DFT results

Zn2Ga2Al3 (C2/m) by r2SCAN -> quadrupole coupling size (Ga) 12.4 MHz, highest NQR line (Ga) 6.22 MHz
La3Bi2Se (Immm) by r²SCAN+rVV10 -> width of hyperbolic range 0.00 eV, mean interband ε2 from 800 to 2500 nm 1.9
Ca2HfPt7As3 (I-4m2) by r2SCAN -> shear modulus 45.6 GPa, Young's modulus 124 GPa, Poisson ratio 0.36, density 12.8 g/cm³, hydrostatic bulk modulus 145 GPa, universal anisotropy index 0.04
ScMg2Au3 (P4/mmm) by r2SCAN -> absorption of a small sphere in water (400 to 700 nm) 23 μm²/μm³, absorption of a small sphere in water (700 to 1350 nm) 2.9 μm²/μm³
CsLi6IrO6 (R-3m) by r2SCAN -> quadrupole coupling size (Li) 0.191 MHz, highest NQR line (Li) 0.097 MHz, field gradient Vzz (O) 9.61 ×10²¹ V/m², field gradient's asymmetry (O) 0.40, quadrupole coupling size (O) 5.95 MHz, highest NQR line (O) 1.73 MHz
Bi3V16O32 (P1) by r²SCAN+U -> elastic constant (C45) 2.6 GPa, elastic constant (C46) -14.1 GPa, elastic constant (C56) 16.4 GPa
indium monosulfide (I4/mmm) by r2SCAN -> mean Bader charge (In) 1.02 e, mean Bader charge (S) -1.02 e
Ca11Si9As16 (P1) by HSE06 -> calculated band gap 1.17 eV